DFT (LDA) predicts that a 2D sheet of Sb1 Sc1 Se1 Te2 (space group R3m, No. 160) (2 layers) (remark: doubtful) has an ionization energy of 3.65 eV.
DFT-HSE06 predicts that α-quartz GeO2 (0001) (space group P3_221, No. 154) (7.7 Å film) has an ionization energy of 9.55 eV.
DFT-PBEsol gives the (100) surface of KLaHf2O6 (space group I-42m) (11.4 Å film) an ionization energy of 5.95 eV.
DFT-PBEsol predicts that Al1 As2 B1 (11-20) (space group R3m, No. 160) (3.7 Å film) has an ionization energy of 5.53 eV.
r²SCAN+D3(BJ)-ATM predicts that a sheet of Sc4SeS5 (remark: doubtful) has an ionization energy of 6.83 eV.
PBE0@PBE predicts that a 2D sheet of Hf1 S1 Se1 (space group R3m, No. 160) (2 layers) (remark: doubtful) has an ionization energy of 7.34 eV.
r²SCAN+D3(BJ)-ATM predicts that the (10-10) surface of Al5GaAs6 (space group P31m) (6.1 Å film) has an ionization energy of 5.67 eV.
HSE06@PBE gives hexagonal GaN (10-10) (5.6 Å film) an ionization energy of 6.58 eV. Measurements on GaN (P63mc) find an ionisation energy of 7.5 eV (p-type; sum of electron affinity and band gap).
PW91 gives zinc blende Si0.5Ge0.5 (110) (space group F-43m, No. 216) (3.9 Å film, hydrogen-capped) an ionization energy of 5.05 eV.
PBE+D3 gives zinc blende SnC (110) (7.1 Å film, hydrogen-capped) an ionization energy of 4.59 eV.
DFT-PBEsol predicts that a (100) slab of O2 Zr1 (about 8 Å thick, with S for the outermost O) has an ionization energy of 6.57 eV.
DFT (LDA) gives the (110) surface of zinc-blende GaAs (space group F-43m) (18.3 Å film) an ionization energy of 4.94 eV. In experiments on it, the ionisation energy is 5.47 eV (single crystal, (110) face, cleaved surface, photoelectric yield spectra).
HSE06@PBE gives a 2D sheet of Mo1 Se6 Te2 W3 (remark: doubtful) an ionization energy of 4.95 eV.
HSE06@PBE gives a (010) slab of Al2 As3 Ga1 (about 12 Å thick ({110} on the underlying cubic axes), with Sb for the outermost As) an ionization energy of 4.93 eV.
DFT-r2SCAN gives scheelite-type ZrSiO4 (001) (13.1 Å film) an ionization energy of 7.73 eV.
DFT-r2SCAN predicts that a 2D sheet of Ga1 In1 Se1 Te1 (space group R3m, No. 160) (3 layers) (remark: doubtful) has an ionization energy of 5.83 eV.
DFT (LDA) predicts that C1 Ge5 Si2 (11-20) (space group P3m1, No. 156) (7.5 Å film) has an ionization energy of 4.75 eV.
vdW-DF-cx gives Ag1 Al2 Cu1 O4 (11-20) (space group P-6m2, No. 187) (7.3 Å film) an ionization energy of 4.82 eV.
DFT-HSE06 predicts that Pb1 Sn1 Te2 (11-20) (space group R-3m, No. 166) (4.5 Å film) has an ionization energy of 4.81 eV.
DFT-PBEsol gives 2H-AlP (10-10) (13.4 Å film) an ionization energy of 5.70 eV.
DFT-PBEsol predicts that Al1 As1 P1 Tl1 (11-20) (space group P3m1, No. 156) (12.3 Å film) has an ionization energy of 4.84 eV.
PW91 predicts that Al1 Ga1 O3 (11-20) (space group R-3, No. 148) (9.8 Å film) has an ionization energy of 7.17 eV.
DFT (LDA) gives ordered In0.2Ga0.8P (11-20) (space group R3m, No. 160) (5.9 Å film) an ionization energy of 5.41 eV.
DFT-HSE06 predicts that the (001) surface plane of low cristobalite (SiO2) (8.8 Å film) has an ionization energy of 9.33 eV. Measurements on SiO2 (amorphous) find an ionisation energy of 9.4 eV.
DFT-PBE gives a sheet of Sb2Se3 an ionization energy of 5.50 eV.
DFT-PBEsol predicts that Al1 In1 N3 Y1 (11-20) (space group P3m1, No. 156) (8.1 Å film) has an ionization energy of 3.95 eV.
DFT-PBE gives wolframite-type NiWO4 (001) (9.9 Å film) an ionization energy of 7.29 eV.
DFT (LDA) gives Al2 As5 Ga1 In2 (010) (space group Cm, No. 8) (8.3 Å film) an ionization energy of 5.23 eV.
DFT (LDA) predicts that a 2D sheet of Bi1 Sb5 Se3 Te6 (space group Cm, No. 8) (1 layer) has an ionization energy of 5.05 eV.
vdW-DF-cx gives a sheet of BAs (space group P63/mmc) (2 layers) an ionization energy of 5.10 eV.
PBE+D4 gives Ga1 In1 O3 (0001) (space group R-3, No. 148) (4.7 Å film) an ionization energy of 5.26 eV.
DFT (LDA) gives Al1 O3 Sc1 (001) (space group C2/m, No. 12) (6.4 Å film) an ionization energy of 6.66 eV.